Simulation summary

[DFT (r2SCAN)] MgZnO2 [Pmc21], -0.8% uniaxial strain along [100]: E_strain = 0.370 meV per atom, longitudinal stress in uniaxial tension (+) or compression (−) = -1.034 GPa
[PET-MAD-S 1.6 (machine-learned potential)] ZrCuHg2 [F-43m], +3% biaxial strain in the (001) plane, other dimensions held: E_strain = 21.63 meV per atom, mean in-plane normal stress in the tension-positive convention = 5.735 GPa
[DFT (LDA)] Cs2ZnSeSO6 [R-3m], +1% biaxial strain in the (0001) plane, other dimensions held: E_strain = 1.993 meV per atom, mean in-plane normal stress in the tension-positive convention = 1.943 GPa
[SevenNet-0+D3(BJ) (machine-learned potential)] GaAlPSb [I2_12_12_1], +1.8% shear strain between [100] and [001]: E_strain = 0.625 meV per atom, shear stress τ = 0.463 GPa
[DFT (LDA)] Ba2YGaTe5 [Cmc21], -2.4% uniaxial strain along [001]: E_strain = 1.621 meV per atom, longitudinal stress in uniaxial tension (+) or compression (−) = -0.658 GPa
[PET-OMat-S (machine-learned potential)] Mo3InSe3 [P63/m], +3% uniaxial strain along [11-20]: E_strain = 0.986 meV per atom, longitudinal stress in uniaxial tension (+) or compression (−) = 0.469 GPa
[GFN1-xTB (tight binding)] Ge4Si3 [R3m], -1.2% biaxial strain in the (0001) plane: E_strain = 3.384 meV per atom, mean in-plane normal stress in the tension-positive convention = -1.978 GPa
[PBE+D3(BJ)] In5GaSe5S [P3m1], +3% uniaxial strain along [1-100], other dimensions held: E_strain = 5.211 meV per atom, longitudinal stress in uniaxial tension (+) or compression (−) = 1.939 GPa
[PET-OMat-S (machine-learned potential)] Fe2OF3 [Cmcm], -1% biaxial strain in the (001) plane (remark: not the ground state): E_strain = 1.241 meV per atom, mean in-plane normal stress in the tension-positive convention = -1.663 GPa
[SevenNet-0 (machine-learned potential)] pyrochlore Y2Hf2O7, +1% uniaxial strain along [001]: E_strain = 1.038 meV per atom, longitudinal stress in uniaxial tension (+) or compression (−) = 2.523 GPa
[MACE-MPA-0 (machine-learned potential)] C14 HfOs2, +1.5% uniaxial strain along [11-20]: E_strain = 2.767 meV per atom, longitudinal stress in uniaxial tension (+) or compression (−) = 3.509 GPa
[DFT (PBE)] KBiTe2 [R-3m], +1.6% biaxial strain in the (0001) plane: E_strain = 2.773 meV per atom, mean in-plane normal stress in the tension-positive convention = 0.718 GPa
[rigid-ion Morse (force field)] anatase-type ZrO2 [I41/amd], +1.5% biaxial strain in the (001) plane: E_strain = 9.390 meV per atom, mean in-plane normal stress in the tension-positive convention = 6.926 GPa
[PET-OMAD-S (machine-learned potential)] ε-Fe, +3% uniaxial strain along [11-20]: E_strain = 11.49 meV per atom, longitudinal stress in uniaxial tension (+) or compression (−) = 11.94 GPa
[r²SCAN+D3(BJ)-ATM] HfSiO4 [P-6m2], -1% biaxial strain in the (10-10) plane: E_strain = 1.627 meV per atom, mean in-plane normal stress in the tension-positive convention = -1.129 GPa
[DFT (PBEsol)] PdHg2Zn [Pmm2], +3% biaxial strain in the (001) plane, other dimensions held (remark: doubtful): E_strain = 19.20 meV per atom
[DFT (PBEsol)] Sn3Si5 [P-43m], -1.2% uniaxial strain along [111]: E_strain = 1.403 meV per atom, longitudinal stress in uniaxial tension (+) or compression (−) = -1.491 GPa
[PET-MAD-S 1.6 (machine-learned potential)] InSbTe3, ultrathin sheet, -1.5% biaxial strain in its plane: E_strain = 3.721 meV per atom, mean normal membrane stress (tension positive) = -1.291 N/m
[MACE-MPA-0 (machine-learned potential)] SnSiO4 [P2], -2.4% biaxial strain in the (100) plane: E_strain = 3.140 meV per atom, mean in-plane normal stress in the tension-positive convention = -1.434 GPa
[PET-OMAD-S (machine-learned potential)] MgHg3ZnTe5 [Imm2], -1.5% biaxial strain in the (100) plane: E_strain = 2.898 meV per atom, mean in-plane normal stress in the tension-positive convention = -0.941 GPa
[GFN1-xTB (tight binding)] SnGe2 [C2/m], +1% biaxial strain in the (001) plane: E_strain = 1.809 meV per atom, mean in-plane normal stress in the tension-positive convention = 1.042 GPa
[MACE-MPA-0 (machine-learned potential)] CrVO3 [R32], -1% biaxial strain in the (0001) plane: E_strain = 2.126 meV per atom, mean in-plane normal stress in the tension-positive convention = -3.288 GPa
[PBE+D3(BJ)] CdI2-type HfSe2, -4.5% biaxial strain in the (0001) plane: E_strain = 45.96 meV per atom, mean in-plane normal stress in the tension-positive convention = -6.646 GPa
[EAM (force field)] Co3NiFe4 [Im-3m], -4.5% uniaxial strain along [001]: E_strain = 4.430 meV per atom, longitudinal stress in uniaxial tension (+) or compression (−) = -2.778 GPa
[PET-OMat-S (machine-learned potential)] Dy2Hf2O7 [Fd-3m], +1.5% uniaxial strain along [110], other dimensions held: E_strain = 2.733 meV per atom, longitudinal stress in uniaxial tension (+) or compression (−) = 4.333 GPa
[DFT (r2SCAN)] Pb3ZrTi2O9 [Pmm2], +2% biaxial strain in the (001) plane: E_strain = 5.460 meV per atom, mean in-plane normal stress in the tension-positive convention = 3.417 GPa
[DFT (PBE)] CdZn3STe3 [Pm], +2% biaxial strain in the (001) plane: E_strain = 4.533 meV per atom, mean in-plane normal stress in the tension-positive convention = 1.348 GPa
[PET-OMAD-S (machine-learned potential)] HfZrC2 [P4/mmm], -4.5% uniaxial strain along [100], other dimensions held: E_strain = 35.82 meV per atom, longitudinal stress in uniaxial tension (+) or compression (−) = -21.93 GPa
[SevenNet-l3i5 (machine-learned potential)] CdMn2ZnTe4 [R3m], +1.6% uniaxial strain along [11-20]: E_strain = 0.819 meV per atom, longitudinal stress in uniaxial tension (+) or compression (−) = 0.511 GPa
[PET-MAD-S 1.6 (machine-learned potential)] Si2N2O [Cmc21], -3% biaxial strain in the (001) plane: E_strain = 19.68 meV per atom, mean in-plane normal stress in the tension-positive convention = -8.479 GPa
[DFT (PBE)] TlBiS2 [R-3m], +0.75% biaxial strain in the (0001) plane: E_strain = 0.688 meV per atom, mean in-plane normal stress in the tension-positive convention = 0.541 GPa
[DFT (PBEsol)] Ge7Si3 [R3m], +3% biaxial strain in the (0001) plane (remark: doubtful): E_strain = 20.27 meV per atom